rev-vdW-DF2 predicts that bismuth disulfide in C2/m, No. 12 has a density of 6.30 g/cm³ and an energy relative to the most stable decomposition products of 5 meV atom⁻¹.

r²SCAN gives Sc2SeO6 in P212121 a magnetic moment of 0.0 μB per atom.

r²SCAN predicts that the (01-11) surface plane of Y-Ti-Co compound Y2Ti2Co15 in R-3m, No. 166 has a surface energy of 2.2 J/m².

r²SCAN predicts that the copper zinc aluminum sulfide CuZn2AlS4 in I-42m, No. 121 (remark: without LO-TO splitting) has a highest phonon wavenumber at q = 0 (without LO–TO splitting) of 437 1/cm.